Calculated properties

| compound | system | theory | remark | most-stable-site segregation energy, bulk RuAl same-site reference, negative when bound [eV] |
|---|---|---|---|---|
| Mo substituting for Ru at the Σ3 (111)[1-10] symmetric tilt grain boundary in CsCl-type RuAl | 1.62 at/nm² of solute | DFT (PBEsol) | not checked against measurements | -0.77 |